Simulation summary

Ge(100)-2×1:H, with a single H on every dimer atom, (tert-butyl)phosphine adsorbed, 1.28 nm² surface unit cell / optB88-vdW//r²SCAN+rVV10 (remark: not checked against measurements) / non-dissociative adsorption energy (negative if bound): -0.44 eV
clean W(110), H2O adsorbed on a full inhibitor layer of octylphosphonic acid (bound by OctPO3H2 → PC8H18O3* + ½ H2; 5.4 per nm²), 1.48 nm² surface unit cell / rev-vdW-DF2//r²SCAN+rVV10 (remark: r2SCAN+rVV10 missed its lab check on layers' densities and losses) / non-dissociative adsorption energy (negative if bound): -0.44 eV
bare TiN(100), H2 adsorbed on a full inhibitor layer of pivalic acid (bound by tBuCOOH → C5H9O2* + ½ H2; 3.9 per nm²), 1.78 nm² cell / rev-vdW-DF2//r²SCAN+rVV10 (remark: r2SCAN+rVV10 missed its lab check on layers' densities and losses; the reference surface relaxed to a lower form) / non-dissociative adsorption energy (negative if bound): -0.17 eV
clean Ru(0001), RuO4 adsorbed on a full inhibitor layer of ethanol (bound by EtOH → C2H5O* + ½ H2; 5.7 per nm²), 1.57 nm² surface unit cell / optB88-vdW//r²SCAN+rVV10 (remark: not checked against measurements; the adsorbed precursor is ionized, so this holds only at about one per cell) / non-dissociative adsorption energy (negative if bound): -1.11 eV
amorphous Al₂O₃ with 7.2×10¹⁴ OH/cm², bis(acetylacetonato)dioxomolybdenum adsorbed on a full inhibitor layer of aniline (bound by aniline + OH* → C6H6N* + H2O; 4.5 per nm²), less one molecule per cell,, 1.11 nm² surface unit cell / HSE06-D3(BJ)//r²SCAN+rVV10 (remark: not checked against measurements; crowded by its periodic images; one patch of a glass that a learned potential made; the slab has a lower form) / non-dissociative adsorption energy (negative if bound): -0.95 eV
Si(100)-2×1:Cl, with a single Cl on every dimer atom, tricarbonyl(trimethylenemethane)ruthenium adsorbed, 1.18 nm² surface unit cell / ωB97M-V//r²SCAN+rVV10 (remark: not checked against measurements) / non-dissociative adsorption energy (negative if bound): -0.40 eV
amorphous HfO₂ with 6.7×10¹⁴ OH/cm², (cyclopentadienyl)tris(dimethylamido)hafnium adsorbed on a full inhibitor layer of 1-octanethiol (bound by OctSH + OH* → C8H17S* + H2O; 4.2 per nm²), less one molecule per cell,, 1.19 nm² surface unit cell / HSE06-D3(BJ)//r²SCAN+rVV10 (remark: not checked against measurements; one patch of a glass that a learned potential made) / non-dissociative adsorption energy (negative if bound): -0.86 eV
clean Mo(110), H2 adsorbed on a full inhibitor layer of HCOOH (bound by HCOOH → CHO2* + ½ H2; 7.2 per nm²), 1.54 nm² surface unit cell / optB88-vdW//r²SCAN+rVV10 (remark: r2SCAN+rVV10 missed its lab check on layers' densities and losses) / non-dissociative adsorption energy (negative if bound): -0.13 eV
amorphous TiO2 with 4.1 OH per nm², carrying the product of O-H* + Ru(EtCp)(NC4H4) → O-Ru(EtCp)* + pyrrole, H2 adsorbed, 1.46 nm² cell / r²SCAN+rVV10 (remark: not checked against measurements; one patch of a glass that a learned potential made) / non-dissociative adsorption energy (negative if bound): -0.29 eV
clean Ir(111), HfCl4 adsorbed on a full inhibitor layer of aniline (bound by aniline → aniline*; 1.3 per nm²), 1.59 nm² surface unit cell / r²SCAN+rVV10 (remark: not checked against measurements) / non-dissociative adsorption energy (negative if bound): -2.98 eV
amorphous MoO₃ with 4.1 OH/nm² (model of the native oxide on Mo), tetrakis(dimethylamido)hafnium adsorbed on a full inhibitor layer of 3-hexyne (bound by hexyne + H* → C6H11*; 2.7 per nm²), 1.46 nm² surface unit cell / HSE06-D3(BJ)//r²SCAN+rVV10 (remark: not checked against measurements; one patch of a glass that a learned potential made) / non-dissociative adsorption energy (negative if bound): -0.68 eV
hydroxylated monoclinic ZrO2(-111), with 4.5 bridging OH per nm², carrying the product of Ru(chd)(CO)3 → Ru(chd)(CO)2* + CO, H2 adsorbed, 1.33 nm² surface unit cell / rev-vdW-DF2//r²SCAN+rVV10 (remark: not checked against measurements) / non-dissociative adsorption energy (negative if bound): -0.10 eV
Cu2O(100) with 5.6 bridging OH per nm² (a model of copper's native oxide), carrying the product of O-H* + MoO2Br2 → O-MoO2Br* + HBr, H2 adsorbed, 1.43 nm² cell / HSE06-D3(BJ)//r²SCAN+rVV10 (remark: not checked against measurements) / non-dissociative adsorption energy (negative if bound): -0.07 eV
clean Co(0001), dicarbonyl(cyclopentadienyl)cobalt adsorbed on a full inhibitor layer of butanethiol (bound by BuSH → C4H9S* + ½ H2; 6.1 per nm²), 1.47 nm² surface unit cell / rev-vdW-DF2//r²SCAN+rVV10 (remark: not checked against measurements) / non-dissociative adsorption energy (negative if bound): -0.30 eV
clean c-TaN(100), distorted, aniline adsorbed, 1.54 nm² surface unit cell / RPBE//r²SCAN+rVV10 (remark: not checked against measurements; a structure isn't fully relaxed; its electronic state is in doubt; the ideal slab's distortion is peculiar to this cell) / non-dissociative adsorption energy (negative if bound): -0.26 eV
Si0.5Ge0.5(100)-(2×1), with one Cl on each dimer atom, GeCl4 adsorbed, 1.22 nm² cell / optB88-vdW//r²SCAN+rVV10 (remark: not checked against measurements; one random arrangement of the alloy) / non-dissociative adsorption energy (negative if bound): -0.41 eV